| Formula | System | Method | Remark | Result |
|---|---|---|---|---|
| Si(100)-(2×1) with the dangling bond of each dimer atom saturated by H | band of the Ru-C stretch of CH bonded to two C and Ru (the higher in wavenumber of 2 such; one mode per cell) at the reacting site after the step Si-H* + RuCp2 → Si-Ru(C5H5)* + CpH, cell area 1.2 nm² | PBEsol | not checked against measurements; the product may have lower forms | integrated IR absorption intensity per cell, polarised along the surface normal 0.5 km/mol |
| hydroxylated β-Ga2O3(010), with 5.8 terminal OH and 5.8 bridging OH per nm² | reaction O-H* + SnBr4 → O-SnBr3* + HBr (first ligand exchange), 1.37 nm² cell | transition-state theory on ωB97M-V//r²SCAN+rVV10 | r2SCAN+rVV10 missed its lab check on barriers; a higher saddle may lie on the way; a lower path may exist; the products lie above the transition state | common logarithm of the barrier-crossing frequency per free site, in s⁻¹, from the gas at 1 Torr and 400 °C 0.4; log10 of the surface reaction rate constant in s⁻¹, starting from the adsorbed state, at 100 °C -6.5; log10 of the surface reaction rate constant in s⁻¹, starting from the adsorbed state, at 200 °C -2.4; log10 of the surface reaction rate constant in s⁻¹, starting from the adsorbed state, at 300 °C 0.3; log10 of the surface reaction rate constant in s⁻¹, starting from the adsorbed state, at 400 °C 2.2 |